At the DFT-LDA level, hexagonal ScGa$_2$P$_2$As [P-6m2] (remark: doubtful: it includes the strain energy of another functional's geometry) shows a heat of formation of -0.2 eV/atom.